LuGaO3 [P6_3cm, no. 185] was studied in an optimally tuned hybrid with spin-orbit coupling, where its theoretical electronic band gap equals 5.5 eV. the (110) Co4Al3Ge surface [Im-3m, no. 229] was studied in r2SCAN meta-GGA, where its r2SCAN-calculated energy of nondissociative adsorption of N2 equals -0.71 eV. Within r²SCAN+rVV10, Zn2As2O7 [C2/c, no. 15] is found to have a modulus of elasticity in shear of 38 GPa and a Young modulus of 98 GPa. Within GGA-PBEsol, Zr4BN [Imma] is found to have a calculated density of 6.31 g/cc, a decomposition energy (negative if stable) of 80 meV atom⁻¹ and a total density of states (TDOS) at E_F of 0.34 per eV per atom. Within r²SCAN, without spin-orbit coupling, over all directions, Mg2Ge3O8 [C2/m, no. 12] is found to have an electron band mass of 0.35 m_0. Within r²SCAN+rVV10, the (110) AgAlTeS surface [Cc, no. 9] is found to have a CBM depth below vacuum (semi-local functional) of 3.73 eV and a VBM depth below vacuum (semi-local functional) of 5.67 eV. Within r²SCAN+rVV10, Sn2Se5 [P1, no. 1] is found to have a calculated density of 5.63 g/cc, a decomposition energy (negative if stable) of 218 meV atom⁻¹, a cohesive energy per atom of 3.08 eV/atom and a total density of states (TDOS) at E_F of 0.28 per eV per atom. SrMg2Bi2 [P-3m1, no. 164] was studied in r²SCAN+rVV10, where its net magnetization equals 0.0 μB per atom. Within r²SCAN+rVV10, the (110) ordered Mg0.75Zn0.25Te surface [P-43m, no. 215] (atoms: as cut, against: ZnTe) (remark: from the mean of two faces 0.4 eV apart) is found to have a VBM depth below vacuum (semi-local functional) of 5.23 eV and a CBM depth below vacuum (semi-local functional) of 2.83 eV. The (111) surface of Pr3Sn [Pm-3m] was studied in r2SCAN meta-GGA, where its E_vac − E_F equals 3.3 eV. Within r2SCAN meta-GGA, SiTe3 [Pnma] is found to have a theoretical minimum vertical gap between the valence and conduction bands of 0.41 eV. the (010) orthorhombic perovskite BaPbO3 surface was studied in r2SCAN meta-GGA, where its surface formation energy equals 0.9 J/m2. Within r²SCAN+rVV10, Ce3In4Ge [I4/mcm, no. 140] is found to have a formation energy from the elements of -0.6 eV/atom. Within a learned potential, harmonic, on a structure that the potential relaxed and DFT didn't, Bi15SbO24 [P1] is found to have a wavenumber of the lowest-lying q = 0 optical phonon computed with an ML potential (negative for an unstable mode) of 26 1/cm, a MLIP highest zone-center phonon frequency without the non-analytical correction of 656 1/cm, a lowest phonon frequency at cell-doubling wavevectors from a machine-learning potential (negative if imaginary) of 23 1/cm, a most negative phonon frequency (MLIP, 0 if no imaginary modes) of 0 1/cm, an upper limit of the phonon spectrum predicted by an ML potential of 662 1/cm and a first moment of the normalised phonon DOS from a machine-learned potential of 281 1/cm. Within r2SCAN meta-GGA, the (110) Y2HfO5 surface [Cmcm, no. 63] is found to have an ionization potential (IP) of 5.8 eV. Within r2SCAN meta-GGA, the (110) MoPt2Si3 surface [Pmc2_1, no. 26] is found to have a surface formation energy of 2.0 J/m2. Au2BiSb3 [R-3, no. 148] was studied in HSE06 with spin-orbit coupling, where its HSE06 band gap reduction due to spin-orbit coupling equals 0.00 eV. Al3PSe2S [Cm, no. 8] was studied in r²SCAN+rVV10, where its formation energy from the elements equals -0.8 eV/atom. AgAl3As2Te2 [P-4m2] (pair: Ag Al) was studied in a learned potential, in random cells that it relaxed and DFT didn't, where its MLFF-predicted energy of ordering for MLFF-relaxed structures not relaxed in DFT equals 157 meV atom⁻¹. Ag2BeSiTe4 [I-42m, no. 121] was studied in HSE06+D3, where its theoretical minimum vertical gap between the valence and conduction bands equals 1.03 eV and its calculated density equals 5.94 g/cc. Within the study of adsorption in HSE06 (starting from r²SCAN's structures), the (100) Ca2Zr3O8 surface [C2/m, no. 12] is found to have a HSE06 ΔE_ads(F) of 1.95 eV. YbCuAl2 [R-3m, no. 166] was studied in r2SCAN meta-GGA, where its net magnetization equals 0.0 μB per atom. Within r²SCAN, from the Fermi surface, NiPdAl2 [P4/mmm] is found to have a mean intraband plasma frequency of 7.35 eV. Tb6FeBi2 [P-62m] was studied in r2SCAN meta-GGA, where its formation energy from the elements equals -0.5 eV/atom.